Simulation summary

Cl at the symmetric Σ9 (114)[1-10] tilt GB in Mo (bcc), 1.19 solute atoms per nm² | r²SCAN (remark: this method missed its lab check) | segregation energy from its most stable site in bulk Mo (negative if bound) (most stable site): -2.60 eV